DFT results

formula, symmetry, system, method, remark, heat of formation [eV/atom], measured
Bi2Te3, R-3m, -, r²SCAN+D4, -, -0.3, formation enthalpy = -77.4 kJ/mol (298 K)
InAlSe2Te, Cm, "isolated sheet, 1 layer thick", PET-OMat-S (machine-learned potential), doubtful: it includes the strain energy of another functional's geometry, -0.5, -
SnPtS4, C2/m, "sheet, 1 layer", r2SCAN meta-GGA, doubtful: it includes the strain energy of another functional's geometry, -0.5, -
PtNiSi, F-43m, -, DFT-LDA, doubtful: it includes the strain energy of another functional's geometry, -0.6, -
Na3LiNb4O12, R3, -, GGA-PBE, -, -2.6, -
Si2CSn, Cm, -, rev-vdW-DF2, -, 0.4, -
ordered W0.5Mo0.5N, P3m1, -, MACE-MPA-0 (machine-learned potential), -, -0.2, -
SbBr3, C2/m, -, PBEsol+D3(BJ), doubtful: it includes the strain energy of another functional's geometry, -0.9, SbBr3 (orthorhombic): formation enthalpy = -259.4 kJ/mol (298 K)
PdNb2S3Se3, Cm, -, PET-MAD-S 1.6 (machine-learned potential), doubtful: it includes the strain energy of another functional's geometry, -0.9, -
Li2AgAl, F-43m, -, rSCAN, doubtful: it includes the strain energy of another functional's geometry, -0.2, -
Sb3GaSeS3Te2, Cm, -, SevenNet-0 (machine-learned potential), doubtful: it includes the strain energy of another functional's geometry, -0.2, -
TlSe-type TlInSe2, -, -, MACE-MPA-0 (machine-learned potential), -, -0.5, -
Na2MnCl4, Pbam, -, PET-OMat-S (machine-learned potential), -, -1.7, -
Zn2SSe, P3m1, -, DFT-LDA, doubtful: it includes the strain energy of another functional's geometry, -0.8, -
ilmenite-type ZnSiO3, -, -, RPBE, doubtful: it includes the strain energy of another functional's geometry, -1.9, ZnSiO3 (phase not stated): formation enthalpy = -294.6 kcal/mol (298 K)
HfPtS4, -, isolated sheet, GGA-PBEsol, -, -1.0, -
BiSbSeTe2, R3m, -, r²SCAN+D3(BJ), -, -0.3, -
Cd3SeTe2, Imm2, -, GGA-PBEsol, -, -0.4, -
HfZr2S2Se2Te2, C2, -, vdW-DF-cx, doubtful: it includes the strain energy of another functional's geometry, -1.3, -
CGeSi4, Imm2, -, GGA-PBEsol, -, 0.2, -
AlNbO4, Pbcn, -, SevenNet-0 (machine-learned potential), -, -2.8, -
Cu3VSe4, P-43m, -, DFT-LDA, -, -0.5, -
CaMg2S3O12, P63/m, -, LAK, doubtful: it includes the strain energy of another functional's geometry, -2.3, -
MgIn2, C2/m, -, GGA-PBEsol, -, -0.1, -